compound  space group  system  functional  remark  result  experiment
PdNi3Ge2Si2  Pm  +1.5% biaxial strain in the (010) plane  LDA  -  theoretical energy band gap 0.0 eV  -
Cd2MgSeTe2  P3m1  -  GGA-PBE  -  c13 25.21 GPa; c33 64.08 GPa; c44 12.14 GPa; polycrystalline Poisson's ratio ν (Hill average) 0.337; longitudinal acoustic velocity (polycrystalline average) 3.396 km/s; vt (polycrystal) 1.682 km/s  -
rhombohedral VTaCSi  R3m, rhombohedral  at 10 GPa  PET-OMAD-S (machine-learned potential)  -  cell volume per atom 12 Å3/atom  -
μ-Nb7Co6  -  +0.5% uniaxial strain along [0001]  PET-MAD-S 1.6 (machine-learned potential)  -  cell volume per atom 14 Å3/atom  -
monoclinic WMo3O12  Pm, monoclinic  +1.2% biaxial strain in the (001) plane  rVV10  -  unit-cell parameter a 3.953 Å; lattice constant b 3.776 Å; lattice parameter c 13.90 Å; volumetric mass density 5.310 g/cc; mean nearest-neighbor separation 1.787 Å; shortest Mo–neighbor distance in the first coordination shell 1.689 Å  -
trigonal SnTiS2Se2  P3m1, trigonal  +1% biaxial strain in the (0001) plane, other dimensions held  rVV10  -  mean nearest-neighbor separation 2.598 Å; shortest Ti–neighbor distance in the first coordination shell 2.481 Å; longest Ti bond length in the first coordination shell 2.652 Å  -
orthorhombic Au4GeSiSb4  Amm2, orthorhombic  -  GGA-PBE  -  electronic density of states near the Fermi level (within about 0.2 eV) 0.384 states/eV per atom  -
W  Im-3m  +2% biaxial strain in the (001) plane  GGA-PBEsol  doubtful  total energy per atom referenced to zero strain 20.55 meV per atom  -
tetragonal SnSi2Ge3  I-4m2, tetragonal  -  PET-OMat-S (machine-learned potential)  -  heat of formation 0.1 eV atom⁻¹  -
BiCl3  -  sheet  PBEsol+D3  -  E_vac − E_CBM 4.3 eV  -
trigonal PbHgSSe  P3m1, trigonal  -  GGA-PBEsol  -  cell volume per atom 32 Å3/atom  -
Sr2MgIrO6  Fm-3m  -3.6% biaxial strain in the (001) plane  PET-OMat-S (machine-learned potential)  not the ground state  cell volume per atom 12 Å3/atom  -
SnBiSbTe4  -  2D sheet  HSE  doubtful: the step to a band edge, which was taken from another method's bands, may not hold here  valence band maximum below the vacuum level 4.9 eV  -
wurtzite GaN  P6_3mc, hexagonal  -0.5% uniaxial strain along [0001]  r²SCAN  -  theoretical energy band gap 2.3 eV  unstrained GaN (P63mc): band gap = 3.39 eV (bulk)
hexagonal NbMoS4  P-6m2, hexagonal  -  rVV10  -  heat of formation -1.1 eV atom⁻¹  -
orthorhombic SnO2  C222_1, orthorhombic  -  HSEsol  -  theoretical energy band gap 3.6 eV  SnO2 (P42/mnm): band gap = 3.6 eV (n-type)
monoclinic InGaSb2  Cm, monoclinic  -  GGA-PBEsol  -  volumetric mass density 5.650 g/cc; mean nearest-neighbor separation 2.689 Å; unit-cell parameter a 7.707 Å; lattice constant b 13.36 Å; lattice parameter c 7.330 Å; β (conventional cell) 90.00 °  -
scheelite-type YVO4  I4_1/a, tetragonal  -  GGA-PBEsol  -  reciprocal of the direction-averaged inverse hole effective mass 2.088 mₑ  -
hexagonal Cs2Se  P6_3/mmc, hexagonal  -  GGA-PBE  -  heat of formation -1.0 eV atom⁻¹  -
orthorhombic CuGaSTe  I2_12_12_1, orthorhombic  -1.6% biaxial strain in the (010) plane  GGA-PBE  -  cell volume per atom 23 Å3/atom  -
Mg2Cd3O5  I-4m2  on the lattice of Mg2Zn3O5  TPSS  -  theoretical energy band gap 0.5 eV  -
trigonal Mo2SSe2Te  P3m1, trigonal  P3m1 order with 23% unlike pairs  SCAN  doubtful: it includes the strain energy of another functional's geometry  ΔE relative to the P3m1 ordered structure (31% unlike pairs) -6.040 meV per atom  -
LaYNb2O8  C2  +3.38% shear strain between [001] and [010]  HSE06@PBE  -  theoretical minimum direct band gap 5.778 eV  -
monoclinic Si2CGe  Cm, monoclinic  +2.4% shear strain between [010] and [001]  LDA  -  electronic density of states near the Fermi level (within about 0.2 eV) 0.130 states/eV per atom  -
rhombohedral Hf3Zr2N5  R-3m, rhombohedral  -2% biaxial strain in the (0001) plane  PET-MAD-S 1.6 (machine-learned potential)  -  cell volume per atom 12 Å3/atom  -
rhombohedral CrGaO3  R32, rhombohedral  -  GGA-PBEsol  doubtful  electron effective mass 3.40 mₑ  -
CoPtSi2  Pmm2  -  PET-OMat-S (machine-learned potential)  -  compression modulus 191 GPa  -
B2 RuAl  Pm-3m, cubic  -  GGA-PBE  -  heat of formation -0.6 eV atom⁻¹  formation enthalpy = -120 kJ/mol
β-Si3N4  P63/m  started as P63  HSE  -  theoretical energy band gap 5.7 eV  Si3N4 (amorphous): band gap = 5.0 eV (approximate value)
CdCl2  -  2D sheet  revPBE+D3(BJ)  -  valence band maximum below the vacuum level 8.0 eV  -
orthorhombic Ga4N3As  Amm2, orthorhombic  at 1.5 GPa  GGA-PBE  -  cell volume per atom 14 Å3/atom  -
monoclinic Zr4PtZn  C2/m, monoclinic  +1% uniaxial strain along [100]  GGA-PBEsol  -  unit-cell parameter a 11.43 Å; lattice constant b 3.297 Å; lattice parameter c 6.503 Å; volumetric mass density 8.828 g/cc; mean nearest-neighbor separation 2.871 Å; shortest Zr–neighbor distance in the first coordination shell 2.860 Å  -